Simulation summary

gas-phase ion-pair formation e⁻ + SnMe3(OMe) → SnMe3⁺ + OCH3⁻ + e⁻ | CCSD(T)//ωB97X-D3(BJ) (remark: not checked against measurements) | Eth (thermochemical, 0 K) 8.45 eV
Mo2C (Pbcn), Y-on-Mo substitution | r2SCAN meta-GGA | net Bader charge of yttrium 1.55 e | magnetic moment on the Y atom 0 Bohr magnetons | V_rel 8.9 Å3 | nearest Y–C separation 2.28 angstrom | nearest Y–Mo separation 2.93 angstrom
H-terminated Ge(001)-(2×1) except at the reaction site, reaction SbH3(g) → SbH2* + H* (dissociative adsorption; SbH2 goes to the Sn atom and H to the Ge atom) at the two atoms of one dimer (bare Ge and bare Sn), periodic surface cell, 2.56 nm² | RPBE//r²SCAN+rVV10 (remark: r2SCAN+rVV10 missed its lab check on barriers; one fragment hasn't reached its own site; other bonds change too) | reverse reaction barrier 0.92 eV
Sb2Te3, Sb PKA, tetradymite structure, PKA bonded to 6 Te, 140-atom supercell at 0 K, r2SCAN+rVV10 lattice, recoil along [-0.49 -0.51 1 -0.26], 24° from the nearest bond direction, impact parameter 1.3 Å with the Te atom 2.9 Å ahead, single trajectory at 13.1 eV recoil energy | r²SCAN molecular dynamics | displacement of the primary knock-on atom from its lattice site at 78.09 fs 2.12 angstrom | displacement of the primary knock-on atom from its lattice site at 113.96 fs 2.39 angstrom | displacement of the primary knock-on atom from its lattice site at 172.74 fs 2.62 angstrom | displacement of the primary knock-on atom from its lattice site at 261.74 fs 2.91 angstrom | displacement of the primary knock-on atom from its lattice site at 389.24 fs 3.61 angstrom | displacement of the primary knock-on atom from its lattice site at 576.74 fs 4.14 angstrom
the gas-phase dissociative electron attachment e⁻ + Y(OH)(OEt)2 → Y(OH)(OEt)⁻ + OEt | PBE0-D3(BJ)//ωB97X-D3(BJ) (remark: not checked against measurements; a structure keeps a stray imaginary mode) | Eth (thermochemical, 0 K) 3.80 eV
bare Rh(111), band of the rock of CH3 bonded to two Rh (the higher in wavenumber of 2 such; one mode per cell) at the reacting site before the step Me* + H* → CH4 (earlier: CH4 dissociates at a bond to H), 1.0 nm² cell | rev-vdW-DF2 (remark: not checked against measurements) | infrared intensity per cell for polarization perpendicular to the surface 0.5 km/mol
RuTi (Pm-3m), Zn migration by the vacancy mechanism, on Ti's site, paired with a vacancy of Ti | r2SCAN meta-GGA (remark: not checked against measurements; an upper bound; activation energies built on it missed their lab check) | migration energy for three-dimensional diffusion 2.68 eV | E_saddle,max (solute hops) − E_min (solute–vacancy pair) 1.98 eV
Cu(100) (clean surface), ordered monolayer of the sulfonic acid C6H6O3S (R-SO3H → RSO3* + ½ H2, R = phenyl), packing density 4.51 molecules/nm², 2 per supercell | r²SCAN+rVV10 on rev-vdW-DF2 geometries (remark: this kind of calculation missed its lab check; such changes were mostly too negative) | work-function modification Δϕ due to the coating -2.04 eV
zero-bias junction of w-ZnO(0001) with Ti-terminated TiC(111) on both sides, 8-cation-layer monodomain film, rock-salt TiC electrodes strained to match it | LDA on r²SCAN+rVV10 geometries (remark: the same calculation in HSE06 missed its lab check; the electrode is strained by up to 5.7%; an interface reacted; sensitive to the k-mesh; a band edge is near the Fermi level in r2SCAN+rVV10, so carriers may spill into the film) | electron Schottky barrier height with polarization pointing away from the interface -1.31 eV | electron barrier height for polarization directed toward the interface 0.06 eV | hole SBH at the interface on the tail side of the polarization vector 2.06 eV | Φp (P pointing toward the interface) 0.69 eV
diamond cubic Si, complex formed by a Se substitutional and the H interstitial, charge 0, spin 1/2, about C3v symmetry, nucleus: H with 1 Si at 1.53 Å, part of the defect, 5.96 Å from the atom with the most spin | r²SCAN on HSE06 geometries (remark: the cell is far too small for this state) | ¹H isotropic hyperfine coupling constant 9.84 MHz | electron–nuclear dipolar coupling A_dip of ¹H (A∥ = A_iso + 2A_dip) 0.08 MHz | integrated spin magnetization in the atom's Voronoi volume 0.004 electrons
MnCl2(10-14) surface, reaction Mn* + 2 Cl* + C2H6(g) → Mn vacancy + MnCl(C2H5)(g) + HCl(g) at a top Mn atom (originally bonded to 5 Cl), 1.58 nm^2 surface supercell | HSE06-D3(BJ)//r²SCAN+rVV10 (remark: r2SCAN+rVV10 missed its lab check on which materials etch) | overall reaction energy per atom removed 5.18 eV
initially bare GaN(10-10), after replacing 1.0 N per nm² by 3 F each, 0.99 nm^2 surface supercell | r²SCAN+rVV10 | avg. Bader partial charge, added F on 1 Ga -0.74 e | average F-Ga distance for added F with 1 bonded Ga neighbors 1.752 angstrom